- OH/H-terminated AlN(10-10) (one OH on each top-layer Al, one H on each top-layer N), surface O atom (bonded to Al, and to Si of the adsorbate; level with the adsorbate-free surface's top heavy atom) beside the adsorbed product of the step O-H* + Si2Cl6 → O-Si(SiCl3)Cl2* + HCl (SiCl3 = trichlorosilyl), areal coverage of 1.08 per square nanometer: r2SCAN+rVV10 (remark: the surface is metastable, as it has a lower form; the product may have lower forms) bond length O-Al 1.74 Å, bond length O-Si (to the adsorbate) 1.59 Å